Q: What does transition-state theory on rev-vdW-DF2//r2SCAN+rVV10 give for the reaction O-H* + Hf(MeCp)2Me(OMe) → O-Hf(MeCp)2(OMe)* + CH4 (Hf(MeCp)2Me(OMe) = methoxo(methyl)bis(methylcyclopentadienyl)hafnium) at a full inhibitor layer of trimethoxy(propyl)silane (bound by Si(nPr)(OMe)3 + H* → SiC5H13O2* + CH4O; 2.8 per nm²) on a-SiO<sub>2</sub> with a surface OH coverage of 4.1 per nm² (10 Pa gas pressure, 1.45 nm² cell) (remark: not checked against measurements; a structure isn't fully relaxed; from a constrained structure, not a true saddle; one patch of a glass that a learned potential made; the final products' energy is unknown; the slab has a lower form; with estimated vibrations)?
A: The log10(net TOF / s⁻¹) at 150 °C, without competing reactions is -49.2, the log10(net TOF / s⁻¹) at 250 °C, without competing reactions is -40.5 and the log10(net TOF / s⁻¹) at 350 °C, without competing reactions is -34.6.